formula & case & method & remark & result \\
\hline
insertion Pt(CH$_3$)$_2$(CO)$_2$(g) + SiCl$_2$(g) → Pt(SiCl$_2$CH$_3$)(CH$_3$)(CO)$_2$(g) & - & PW6B95-D3(BJ)//ωB97X-D3(BJ) & the same calculation in ωB97M-V missed its lab check on transition metals' reaction enthalpies & reaction enthalpy at 298 K -245.7 kJ/mol \\
amorphous InGaZnO4 of low density (5.24 g/cm³) & In atom (bonded to 5 O; 2.65 Å from the defect) at an O vacancy with one H 2.8 Å away (charge -1; as H on metal; the missing O was bonded to 2 Ga and 2 Zn; the metals nearest to the vacant site are Ga at 1.5 Å, Ga at 1.6 Å, Zn at 2.5 Å, Zn at 2.8 Å and Ga at 3.6 Å) & DFT (r2SCAN) & not checked against measurements; a learned potential made the glass; metals trap two of the electrons, and in HSE06 such forms are almost never as stable as charge +1; without the cell's charged background, about 0.2 eV higher per unit of positive charge; with the core hole its sign may differ & initial-state In 1s binding-energy shift (relative to its element's mean in the defect-free film) 0.05 eV; initial-state In 1s binding-energy shift (relative to the same atom without the defect) -0.05 eV \\
amorphous In-Zn oxide (In:Zn = 5:1) & O atom (bonded to 2 In and 2 Zn; 3.20 Å from the defect) at interstitial H (charge -1; as a hydroxyl; nearest metals Zn at 2.4 Å, Zn at 2.4 Å, Zn at 2.5 Å, In at 2.5 Å and In at 3.1 Å) & DFT (r2SCAN) & such values missed their lab check; a learned potential made the glass; metals trap two of the electrons, and in HSE06 such forms are almost never as stable as charge +1; includes a lasting rearrangement of the glass & quadrupole coupling C_Q of ¹⁷O -2.12 MHz; field-gradient asymmetry η 0.49 \\
gaseous GeMe3F & name: fluorotrimethylgermane & binary-encounter-Bethe (BEB) theory on G0W0 levels//ωB97X-D3(BJ) & not checked against measurements & total electron-impact ionization cross section at 12 eV 0.205 Å²; total electron-impact ionization cross section at 15 eV 1.10 Å²; total electron-impact ionization cross section at 20 eV 4.24 Å²; total electron-impact ionization cross section at 30 eV 8.85 Å²; total electron-impact ionization cross section at 50 eV 12.7 Å²; total electron-impact ionization cross section at 70 eV 13.6 Å² \\
an O vacancy with added H near the interface of amorphous HfO2 on amorphous Al2O3 & 0.9 Å into the amorphous Al2O3 from interface 1 & hybrid DFT (HSE06) & one site in one model; shallow levels aren't counted; the passivant doesn't stay bonded at the defect; a nearby site is lower; a lower state of another sort isn't counted; includes a wider rearrangement of the stack; its depth differs with its charge & stable charge with the Fermi level at the VBM of amorphous HfO2 3 e; stable charge with the Fermi level at the CBM of amorphous HfO2 -1 e \\
O/Ru(0001) at a coverage of 1.3 atoms/nm² & recoil ejection of Ru from the surface, kick along the outward normal to Ru, 9 Ru-Ru and 1 Ru-O bonds to the surface, 1.09 Å below the highest atom, 0.76 nm² cell at 0 K, one trajectory at 9.393 eV recoil & r2SCAN molecular dynamics & - & rise of the Ru (at 13.97 fs) 0.57 Å; rise of the Ru (at 25.96 fs) 1.02 Å; rise of the Ru (at 41.66 fs) 1.55 Å; rise of the Ru (at 59.2 fs) 2.07 Å; rise of the Ru (at 77.2 fs) 2.53 Å; rise of the Ru (at 101.2 fs) 3.04 Å \\
amorphous In-Ga-Zn-O (In:Ga:Zn = 1:3:6) & Zn atom (neighbours O at 2.01, 2.02, 2.04 and 2.07 Å; H at 1.69 Å; nearest metal Ga at 2.76 Å; 1.69 Å from the defect) at interstitial H (charge -1; as H on metal; nearest metals Zn at 1.7 Å, Ga at 1.7 Å, Zn at 2.5 Å, Zn at 2.9 Å and Zn at 3.1 Å) & DFT (r2SCAN) & such values missed their lab check; a learned potential made the glass; usually not the lowest form at this charge & quadrupole coupling C_Q of ⁶⁷Zn 12.1 MHz; field-gradient asymmetry η 0.45 \\
an O dangling bond (backed by two Hf) with F in place of the O near the interface of amorphous HfO2 on monolayer WS2 & 1.2 Å into the amorphous HfO2 from interface 1 & HSE06+D3(BJ) & one site in one model; not checked against measurements & passivation reaction energy (negative if exothermic) exchanging atoms with F2 molecules and O2 molecules (Fermi level at mid-gap of monolayer WS2) -2.05 eV \\